DFT results

Q: What does DFT (PBEsol) give for zinc blende InBi?
A: The lattice constant a is 6.701 Å.

Q: What does DFT (r2SCAN) give for O(N) (next to 2 Al and 4 Sc) in Sc₂AlN₃ (P4/mmm, #123) (1 in every 24 substituted)?
A: The lattice constant a is 3.096 Å, the lattice constant c is 13.12 Å, the mean distance from the doped site to its 6 nearest neighbours is 2.239 Å and the change in volume per atom is -0.071 %.

Task: estimate the DFT (PBEsol) result for a two-dimensional crystal of Sb₂SeTe₂.
Answer: lattice constant a 4.162 Å and height between the outermost atoms 7.216 Å

Task: estimate the DFT (PBE) result for Sn(Ge) in ordered CoGe₀.₂₅Si₀.₇₅ (R3, #146) (1 in every 4 substituted).
Answer: lattice constant a 6.352 Å, lattice constant c 7.890 Å, mean distance from the doped site to its 13 nearest neighbours 2.662 Å and change in volume per atom 2.075 %

Q: What does DFT (PBEsol) give for SrMnCoAs₂ (I-4m2, #119)?
A: The lattice constant a is 3.903 Å and the lattice constant c is 11.70 Å.

Task: estimate the DFT (PBEsol) result for C substituting for N (next to 3 Ta and 3 Ti) in TiTaNb2N4 (P3m1) (under +1.5% of biaxial strain in the (0001) plane, 25% C).
Answer: lattice constant a 2.990 Å, lattice constant c 10.72 Å, mean distance from the doped site to its 6 nearest neighbours 2.140 Å and change in volume per atom -0.209 %

Task: estimate the DFT (PBE) result for δ′-NbN.
Answer: lattice constant a 2.976 Å, lattice constant c 5.553 Å, density 8.335 g/cm³, mean distance to the nearest neighbour 2.209 Å and shortest distance between two atoms 2.209 Å
In experiments on it, a = 2.968, c = 5.548 Å (hexagonal). In experiments on NbN (fcc, Fm-3m), the density is 8.4 g/cm³ (298 K).

Q: What does rev-vdW-DF2 give for NbBiCl (P3m1, #156)?
A: The lattice constant a is 3.254 Å, the lattice constant c is 7.655 Å, the density is 7.981 g/cm³, the mean distance to the nearest neighbour is 2.708 Å and the mean spacing of the layers is 7.655 Å.

Task: estimate the PBE+D3(BJ) result for Cl(S) (site 3 of 6) in MoReS₃Se (Pm, #6) (doped with 16.7% chlorine).
Answer: lattice constant a 5.449 Å, lattice constant b 3.123 Å, lattice constant c 12.75 Å, mean distance from the doped site to its 3 nearest neighbours 2.726 Å and change in volume per atom 2.491 %

Task: estimate the DFT (PBEsol) result for ordered Ba₀.₅Sr₀.₅HfO₃ (I-42m, #121).
Answer: lattice constant a 5.790 Å, lattice constant c 8.296 Å, density 8.095 g/cm³, mean distance to the nearest neighbour 2.199 Å and mean distance from Hf to its 6 nearest neighbours 2.073 Å

Task: estimate the DFT (PBEsol) result for Cd(Sc) in ScTaPd₆ (P4/mmm, #123) (1 in every 4 substituted).
Answer: lattice constant a 3.927 Å, lattice constant c 7.850 Å, mean distance from the doped site to its 12 nearest neighbours 2.830 Å and change in volume per atom 0.169 %

Task: estimate the DFT (PBEsol) result for ordered HgS₀.₇₅Te₀.₂₅ (P-4m2, #115).
Answer: lattice constant a 4.291 Å and lattice constant c 12.01 Å

Q: What does r²SCAN+D3(BJ) give for PtSSe (P2₁/m, #11)?
A: The lattice constant a is 5.215 Å, the lattice constant b is 3.636 Å, the lattice constant c is 6.299 Å, the density is 8.511 g/cm³, the mean distance to the nearest neighbour is 2.425 Å and the β of the conventional cell is 90.27 °.

Q: What does PBE+D3(BJ) give for Fe(Nb) in NbWS₂Se₂ (P3m1, #156) (1 in every 4 substituted)?
A: The lattice constant a is 3.250 Å, the lattice constant c is 12.32 Å, the mean distance from the doped site to its 6 nearest neighbours is 2.385 Å and the change in volume per atom is -2.389 %.

Q: What does DFT (PBE) give for ordered Cd₀.₅Hg₀.₅Se (Pmn2₁, #31)?
A: The lattice constant a is 4.407 Å, the lattice constant b is 8.807 Å and the lattice constant c is 6.228 Å.

Q: What does DFT (PBEsol) give for Ni substituting for Fe (site 1 of 2) in Fe3CoB4 (Amm2) (1 in 9)?
A: The lattice constant a is 6.004 Å, the lattice constant b is 2.809 Å, the lattice constant c is 7.285 Å, the mean distance from the doped site to its 7 nearest neighbours is 2.123 Å and the change in volume per atom is -0.075 %.